Calculated properties

Calculations on SrGeSO6 in P312 with GGA-PBEsol yield a static dielectric constant κ of 10.6.
Calculations on Mg2BeS3 in Cc with GGA-PBEsol yield a volume of 19.4 Å^3/atom.
With r²SCAN+D3(BJ)-ATM, we obtain for CsHgInBr6 in P312 a calculated band-gap energy of 2.78 eV.
With r²SCAN+D4, we obtain for In6As5N in P31m (ε_biax = +1% in the (10-10) plane) an elastic strain energy of 1.853 meV atom⁻¹ and a mean in-plane stress (negative in compression) of 1.202 GPa.
With r²SCAN, we obtain for W3Mo in Pm-3n a Poisson's ratio (Voigt–Reuss–Hill average) of 0.304, a polycrystalline longitudinal elastic wave velocity v_l of 5.423 km s⁻¹, a polycrystalline shear wave velocity of 2.880 km s⁻¹ and a Debye temperature derived from elastic moduli of 379.2 K.
Calculations on Zr3MoCN3 in Amm2 with r²SCAN yield a DOS near E_F (about ±0.2 eV) of 0.329 states/eV per atom.
Calculations on La2Pd2SiAs in P-6m2 with vdW-DF-cx yield a DOS near E_F (about ±0.2 eV) of 0.539 states/eV per atom.
With r²SCAN, we obtain for ottemannite (Sn2S3) (uniaxial [010] strain of +1%) a calculated direct band gap of 1.062 eV.